DFT results

A surface Si atom (bonded to Si and 2 Ge, and to N of the adsorbate; 0.4 Å below the adsorbate-free surface's top heavy atom) beside intact adsorbed SiMe2(NMe2)2 on bare Si0.5Ge0.5(100), with buckled dimers (p(2×2)) (coverage 0.82 per nm²) was studied in r2SCAN+rVV10 (remark: one random arrangement of the alloy; at best metastable, as a reacted form is lower), where its bond length Si-Si equals 2.40 Å, its shortest bond length Si-Ge equals 2.44 Å, its longest bond length Si-Ge equals 2.54 Å and its bond length Si-N (to the adsorbate) equals 1.97 Å.